First-principles data

| Formula | Space group | System | Theory | Remark | Result |
|---|---|---|---|---|---|
| Cu | Fm-3m, cubic | decohesion at a (100) layer of beryllium atoms substituting for copper, beryllium sheet concentration 3.92/nm², equivalent to 1 in every 4 primitive planar cells, neutral supercell, split at an interlayer distance of 1.79 Å | r2SCAN | - | rigid-body separation energy E_sep at a crack opening of 2.2 Å 3.254 J/m2; unrelaxed cleavage energy at full separation 3.619 J/m2 |
| CdS | F-43m, cubic | cleavage fracture on (111) planes, complementary Cd- and S-terminated surfaces, initial interplanar distance 2.54 Å at the cleavage plane | r2SCAN | may depend on the slab's thickness | unrelaxed cleavage energy at full separation 2.422 J/m2 |
| CV | Fm-3m, cubic | cleavage fracture on (110) planes, interlayer spacing 1.47 Å at the cut, mixed V/C termination on both faces | r2SCAN | r2SCAN probably overstates the clean faces' magnetism | rigid-body separation energy E_sep at a crack opening of 1.05 Å 4.454 J/m2; rigid-body separation energy E_sep at a crack opening of 1.4 Å 5.521 J/m2; rigid-body separation energy E_sep at a crack opening of 1.9 Å 6.425 J/m2; rigid-body separation energy E_sep at a crack opening of 2.6 Å 7.039 J/m2; rigid-body separation energy E_sep at a crack opening of 3.6 Å 7.357 J/m2; unrelaxed cleavage energy at full separation 7.461 J/m2 |
| AlN | P6_3mc, hexagonal | decohesion at a (10-10) layer of carbon atoms substituting for aluminum, B4 structure, planar density of carbon atoms 1.62/nm², equivalent to 1 in 4 primitive cells of the plane, zero net cell charge, atomic layers 1.79 Å apart at the cleavage plane, each half ending in Al and N | r2SCAN | - | rigid-body separation energy E_sep at a crack opening of 2.2 Å 5.225 J/m2; unrelaxed cleavage energy at full separation 5.595 J/m2 |